Simulation summary

| formula | space group | case | functional | remark | log₁₀(N_vac/N_host) for a trapped H fraction of 0.5 at T = 100 °C | log₁₀(N_vac/N_host) for a trapped H fraction of 0.5 at T = 400 °C | log₁₀(N_vac/N_host) for a trapped H fraction of 0.5 at T = 800 °C |
|---|---|---|---|---|---|---|---|
| Ta | P42/mnm | H trapped at a vacancy, the lowest of the inequivalent Ta sites | r2SCAN+rVV10 on rescaled r2SCAN geometries | not checked against measurements | -4.6 | -2.8 | -1.9 |